Relaxed structures from a DFT study of Y(EtCp)3 adsorbed on bare Cu(111)

They can include metastable forms and reference structures, such as a clean host or a free molecule. Learned potentials proposed many of the starting structures, and made any amorphous part.

A slab (C21Cu108H27Y), relaxed in r2SCAN+rVV10 with the first 54 atoms held:
157
Lattice="13.0813 0 0 -6.5407 11.3288 0 0 0 30" pbc="T T F"
Cu 2.907 0 5
Cu 7.267 0 5
Cu 11.628 0 5
Cu 0.727 1.259 5
Cu 5.087 1.259 5
Cu 9.448 1.259 5
Cu -1.454 2.518 5
Cu 2.907 2.518 5
Cu 7.267 2.518 5
Cu 0.727 3.776 5
Cu 5.087 3.776 5
Cu 9.448 3.776 5
Cu -1.454 5.035 5
Cu 2.907 5.035 5
Cu 7.267 5.035 5
Cu -3.634 6.294 5
Cu 0.727 6.294 5
Cu 5.087 6.294 5
Cu -1.454 7.553 5
Cu 2.907 7.553 5
Cu 7.267 7.553 5
Cu -3.634 8.811 5
Cu 0.727 8.811 5
Cu 5.087 8.811 5
Cu -5.814 10.07 5
Cu -1.454 10.07 5
Cu 2.907 10.07 5
Cu 1.454 0 7.056
Cu 5.814 0 7.056
Cu 10.174 0 7.056
Cu -0.727 1.259 7.056
Cu 3.634 1.259 7.056
Cu 7.994 1.259 7.056
Cu 1.454 2.518 7.056
Cu 5.814 2.518 7.056
Cu 10.174 2.518 7.056
Cu -0.727 3.776 7.056
Cu 3.634 3.776 7.056
Cu 7.994 3.776 7.056
Cu -2.907 5.035 7.056
Cu 1.454 5.035 7.056
Cu 5.814 5.035 7.056
Cu -0.727 6.294 7.056
Cu 3.634 6.294 7.056
Cu 7.994 6.294 7.056
Cu -2.907 7.553 7.056
Cu 1.454 7.553 7.056
Cu 5.814 7.553 7.056
Cu -5.087 8.811 7.056
Cu -0.727 8.811 7.056
Cu 3.634 8.811 7.056
Cu -2.907 10.07 7.056
Cu 1.454 10.07 7.056
Cu 5.814 10.07 7.056
Cu 2.172 1.249 9.101
Cu 6.53 1.243 9.1
Cu 10.886 1.24 9.093
Cu -0.008 2.504 9.096
Cu 4.353 2.505 9.101
Cu 8.708 2.493 9.089
Cu 2.176 3.766 9.096
Cu 6.534 3.76 9.098
Cu 10.896 3.77 9.111
Cu -0.016 5.02 9.114
Cu 4.361 5.021 9.098
Cu 8.716 5.021 9.094
Cu -2.174 6.281 9.128
Cu 2.182 6.28 9.091
Cu 6.534 6.28 9.099
Cu -0.016 7.538 9.118
Cu 4.358 7.539 9.099
Cu 8.715 7.543 9.095
Cu -2.186 8.793 9.113
Cu 2.175 8.796 9.096
Cu 6.532 8.802 9.099
Cu -4.373 10.068 9.091
Cu -0.01 10.059 9.095
Cu 4.351 10.056 9.099
Cu -2.192 11.319 9.096
Cu 2.169 11.31 9.101
Cu 6.53 11.318 9.1
Cu 0.716 1.235 11.145
Cu 5.076 1.244 11.145
Cu 9.433 1.231 11.145
Cu 2.902 2.497 11.144
Cu 7.25 2.491 11.146
Cu 11.618 2.464 11.118
Cu 0.735 3.737 11.125
Cu 9.407 3.732 11.105
Cu 5.08 3.756 11.142
Cu 2.91 5.011 11.135
Cu 7.25 5.011 11.139
Cu 0.752 6.274 11.109
Cu 5.077 6.274 11.142
Cu 9.412 6.281 11.102
Cu 2.908 7.537 11.137
Cu 7.246 7.539 11.137
Cu -3.665 8.819 11.116
Cu 0.727 8.811 11.124
Cu 5.074 8.793 11.142
Cu -1.465 10.077 11.135
Cu 2.898 10.051 11.144
Cu 7.25 10.057 11.142
Cu -3.647 11.316 11.143
Cu 0.715 11.313 11.144
Cu 5.072 11.302 11.145
Cu -1.456 4.985 11.188
Cu -1.459 7.572 11.198
H -3.363 6.522 13.284
H -2.089 4.151 13.4
C -2.293 6.38 13.428
C -1.615 5.12 13.474
H 1.84 7.336 13.594
C -1.355 7.389 13.774
C -0.286 5.373 13.913
H 6.798 7.75 13.858
H -1.575 8.441 13.861
H 0.601 9.479 13.985
H 0.483 4.626 14.052
C -0.124 6.765 14.112
H -3.967 8.531 14.169
H 8.245 1.054 14.29
H 9.107 3.36 14.251
H 10.003 1.031 14.39
H 7.741 6.373 14.422
C 1.167 7.44 14.462
C 7.375 7.367 14.704
C 1.047 8.916 14.811
C 9.095 1.326 14.921
H -1.045 2.735 14.876
H 2.032 9.346 14.996
C -4.573 8.32 15.06
C 9.095 2.827 15.214
H 1.663 6.891 15.27
H -5.005 9.29 15.333
H 6.685 7.236 15.541
H 8.155 3.11 15.698
H 0.434 9.073 15.702
H 9.043 0.751 15.848
C -1.46 3.13 15.792
Y -1.98 5.784 16.019
H -1.903 9.147 16.001
C 10.241 3.25 16.089
C -3.701 7.857 16.191
C -2.436 8.38 16.543
C -0.717 3.611 16.89
H 0.362 3.628 16.966
H 8.11 6.349 17.238
C 9.031 6.913 17.197
C 10.146 3.778 17.403
C -2.014 7.777 17.754
C -1.631 4.004 17.898
H 9.222 3.962 17.933
C -3.026 6.889 18.17
H -1.099 7.998 18.288
H -1.374 4.377 18.878
H -3.014 6.281 19.061
